When an O atom (bonded to 1 In, 1 Ga and 2 Zn; 3.15 Å from the defect) at an O vacancy holding one H (charge -1; as H on metal; the missing O was bonded to 2 Ga and 2 Zn; nearest metals Ga at 1.6 Å, Zn at 1.7 Å, Zn at 2.0 Å, Ga at 2.5 Å and Zn at 3.4 Å) in amorphous InGaZnO4 (cooled at 3 K/ps) is calculated with LAK on r2SCAN geometries (remark: such values missed their lab check; a learned potential made the glass; it may ionize in a larger cell; metals trap two of the electrons, and in HSE06 such forms are almost never as stable as charge +1), the ¹⁷O quadrupolar coupling constant C_Q is -2.67 MHz.
We ran DD-PBE0 on HSE06 geometries on W replacing Hf paired with Y replacing Hf (W_Hf–Y_Hf) in ordered Hf0.5Zr0.5O2 (Pc) (polar orthorhombic phase, Hf and Zr in alternate (001) planes, charge -1, spin 1, about C1 symmetry) and found that its total hafnium spin population is 0.02 electrons, its total oxygen spin population is 0.42 electrons, its total tungsten spin population is 1.50 electrons, its total yttrium spin population is 0.00 electrons and its total zirconium spin population is 0.06 electrons.
We ran HSE06 on interstitial H near Si3N4-covered polar faces of Al0.25Ga0.75N (5.7 Å into the amorphous Si3N4 from interface 2, the N face, (000-1), of Al0.25Ga0.75N against Si3N4, bonded to 1 N at charge +1, bonded to 1 Si at charge -1) (remark: one site in one model) and found that its M_tot (spin) for charge state +1 is 0.00 μ_B, its closest-neighbor bond length of the H atom, to N, charge state +1 is 1.020 angstrom and its IAO partial charge on H (charge state +1) is 0.31 e.
When C on O's site next to a vacancy of O in alpha-Al2O3 (R-3c) (net spin 1 μB at charge -1 and 0 μB at charge -2, in a metastable form at charge -1) is calculated with HSE06 + one-dimensional multiphonon theory (remark: such values missed their lab check badly, and real capture can be far faster), the electron capture cross section by direct multiphonon emission at 300 K for the defect in charge state -1 is 4.5e-21 cm², the electron capture cross section by direct multiphonon emission at 150 K for the defect in charge state -1 is 4.4e-22 cm², the electron capture cross section by direct multiphonon emission at 450 K for the defect in charge state -1 is 3.3e-20 cm², the direct multiphonon rate coefficient for electron capture at T = 300 K into the defect with initial charge q = -1 is 8.6e-14 cm³/s and the local Arrhenius activation energy of the electron-capture cross-section σn at about 300 K, trap charge -1 before capture is 0.11 eV.
We ran r2SCAN+rVV10 on rescaled PBEsol geometries on the [1-11] step on the (110) surface of WSi2 (C11b structure, unreconstructed, one layer high) (remark: this method missed its lab check; not converged with the slab's thickness or the k-mesh; the unreconstructed terrace may be unstable against steps; sensitive to numerical error, as the lowest step costs so little) and found that its step energy anisotropy β(this step)/β(step ∥ [1-10]) is 233.13.
We ran r2SCAN+rVV10//rev-vdW-DF2 on NbBr5 adsorbed on Si-terminated NbSi2(10-12) precovered with 13.7 Si per nm² (1.53 nm² cell) (remark: the same calculation in rev-vdW-DF2 missed its lab check on clean surfaces; the surface itself rearranges; an adsorbed state may be short-lived; it may split as it lands; the layer has a lower arrangement that the search missed) and found that its E_ads − E_ads(clean surface), positive if weaker is 0.73 eV.
When the oxidative attack of H2O2 on the In–P bond of the In(OH)2(H2O)–PH2 cluster model of InP in water (4 further explicit waters, etchant at 1 mol/L, a second alternative to the lowest path found, multistep oxidation) is calculated with r2SCAN-D4/SMD//B3LYP-D4 (remark: this method missed its lab check; the metal has fewer neighbors than in many solids, so may react far more easily than its film; the metal may hold too few waters; ωB97M-V's barriers on metals are below measured ones), the Δ‡G at 25 °C (greatest increase from the reactants or any preceding local minimum) is 74.4 kJ mol⁻¹.
When N diffusing interstitially in Ti5Si3 (P63/mcm) is calculated with r2SCAN+rVV10 on rescaled r2SCAN geometries (remark: not checked against measurements), the classical migration barrier in the [001] direction (no zero-point correction) is 3.23 eV and the migration energy Em along [001] including r2SCAN ZPE is 3.22 eV.
We ran PBEsol on the band of the rock of CH3 bonded to N (the 2nd highest in wavenumber of 3 such; 3 modes per cell) at the reacting site after the step N-H* + Hf(NMe2)4 → N-Hf(NMe2)3* + HNMe2 on AlN(10-10) with NH2 and H coadsorbed one per site on all first-layer Al and N atoms respectively (0.9 nm² cell) (remark: not checked against measurements; the product may have lower forms; rough, from few k-points) and found that its IR band intensity per simulation cell (sum over both field directions parallel to the surface) is 82 km/mol.
When Cl_O-doped MgZnO2 (Pmc2_1, 1.56% of O sites, 6.6×10^20 cm^-3) (ordered alloy, periodic array of neutral dopants, site beside 2 Mg and 2 Zn, at the undoped r2SCAN lattice, site symmetry m) is calculated with r²SCAN (remark: not checked against measurements; another form is close in energy, and other methods may prefer it), the difference in Fermi level depth in the conduction band (with SOC minus without, undoped host, rigid bands, equal electron count) is 0.000 eV.
When F trapped at a vacancy of N in TiTaN2 (I41/amd) (F next to 3 Ta and 3 Ti and 12 N, including the vacancy's formation, F taken from HF with release of H2, removed N referred to the pure element) is calculated with r2SCAN+rVV10 on rescaled r2SCAN geometries (remark: not checked against measurements; the real crystal is probably full of vacancies, unlike this ideal one), the heat of solution without zero-point correction is 2.58 eV and the zero-point-corrected dissolution energy (zero-point term from r²SCAN) is 2.50 eV.
We ran PBEsol on the band of the skeletal bend at CH bonded to two C and Ru (mixed with the bend of CH bonded to two C and Ru; skeletal bend at Ru bonded to five C and two O; the higher in wavenumber of 2 such; one mode per cell) at the reacting site before the step O-Ru(C5H5)* + HCOOH → O-Ru(O2CH)* + CpH (earlier: RuCp2 binds at O-H and loses Cp as CpH) on (101)-oriented alpha-cristobalite SiO2 with 4.9 Q3 Si-OH surface sites per nm² (1.6 nm² cell) (remark: such values missed their lab check in r2SCAN+rVV10) and found that its harmonic vibrational frequency is 795 cm-1.
We ran B3LYP-D4/C-PCM on the first transition state in the aqueous oxidation of the Si-Ge bond of SiF3-Ge(GeH3)3 (a cluster model of SiGe) by peracetic acid (3 further explicit waters, etchant at 1 mol/L, multistep oxidation; at this point: Si-O forms and H transfer) and found that its Si–Ge distance to the leaving group is 2.379 angstrom, its abs(ν_imag) is 315 cm-1, its bond-forming Si–O distance is 2.090 angstrom and its angle between the incoming and leaving groups at the reaction center is 90 °.
We ran r²SCAN on Ta replacing Sn paired with a Sn vacancy (Ta_Sn–V_Sn) in tetragonal rutile SnO2 (in its lowest form at each charge) (remark: the supercell may bias an open shell's anisotropy; not checked against measurements) and found that its dE_f/dε_∥ ((001) biaxial strain, tension positive, charge state -2, EF = E_VBM) is -157 meV/%, its dE_f/dε for uniaxial stress ∥ [100] (ε > 0 in tension, q = -2, EF = E_VBM, min. over orientations) is -43 meV/% and its maximum strain derivative of the defect formation energy over orientations, uniaxial tension along [100], charge state -2, Fermi level at the VBM is -20 meV/%.
We ran B2GP-PLYP-D3(BJ)//ωB97X-D3(BJ) on the gas-phase dissociative ionization e⁻ + ScCl2(NHtBu) → ScCl(NHtBu)⁺ + Cl + 2 e⁻ (remark: not checked against measurements) and found that its 0 K thermochemical threshold energy is 11.11 eV.
When an extra W atom in borosilicate glass with four B to 15 Si (charge 0, mean over cells) is calculated with DD-PBE0 on r2SCAN geometries (remark: not checked against measurements; the glass is a bond-switching model; a saddle is unconfirmed), the barrier to diffuse 10 Å from its lowest-energy site is 3.84 eV.
We ran r²SCAN on S diffusing interstitially in Ti2N (P42/mnm) (at rest S takes a site of N and pushes that atom out, at the highest saddle for diffusion along [001], S next to 8 Ti and 4 N) and found that its S Bader charge is -1.39 e and its S Bader volume is 16.9 Å^3.
We ran r²SCAN on Sb replacing Os (Sb_Os) in OsAl (Pm-3m) (remark: not checked against measurements) and found that its dissolution energy of Sb with elemental bulk Sb and Os as reference states is 1.75 eV.
We ran r2SCAN+rVV10 on the reaction YH2* + F* + H2(g) → YH3* + HF(g) at a top Y atom (originally bonded to 3 O and 3 F) on F-terminated bixbyite Y2O3(111) (3.1 F nm⁻²) (1.94 nm² cell) (remark: not checked against measurements) and found that its reaction energy of the ligand's uptake is 2.48 eV.
When a bilayer of GaSe-type GaInSe2 (Se-Ga-In-Se from the bottom) on ZrSe2 midway between AbC AccA and AbC BaaB stacking (sites lettered from the bottom, anions in capitals, strained to a common lattice) is calculated with optB86b-vdW (remark: not checked against measurements), the electrostatic potential difference (vacuum above minus vacuum below) is -217.3 mV.
We ran r2SCAN with HSE06 band edges + a hydrogenic model with r2SCAN's band mass on interstitial Ag (Ag_i) in ordered Mg0.5Zn0.5O (Pmc21) (an ordered alloy) (remark: a lower state may be missing; less sure for a partly filled d or f shell; the host's gap may be too narrow) and found that its charge-state transition level (+/0) referenced to the VBM is 3.78 eV and its donor ionization energy (+/0) is 0.08 eV.
We ran r²SCAN on wurtzite AlN co-doped with Ga (8.33% of cation sites) and Y (8.33% of cation sites) (stress-free, one quasi-random Al40Ga4Y4N48 cell, uniform polarization reversal through the layered hexagonal structure) (remark: the same calculation in r2SCAN+rVV10 missed its lab check; real films switch at far lower fields) and found that its ideal coercive field from the steepest point of the switching energy profile, forward is 32.2 MV/cm and its Ec (intrinsic, max. path slope, backward) is 31.5 MV/cm.
When SiMe3(NMe2) adsorbed on Ge(111), with one H on each top Ge atom (coverage 0.80 per nm², intact) is calculated with r2SCAN+rVV10, the Bader net charge on the adsorbed molecule or its fragments is 0.01 e and the change in vacuum level on adsorption is -0.25 eV.
We ran r²SCAN on Al on Ga's site next to Ge on Ga's site in β-Ga2O3 (C2/m) (charge +1, on the Ga site with 6 O at 1.94 to 2.07 Å and the Ga site with 4 O at 1.84 to 1.87 Å, atom: Al with 6 O at 1.87 to 1.98 Å, part of the defect) and found that its ground-state partial charge on aluminum from Bader analysis is 2.53 e.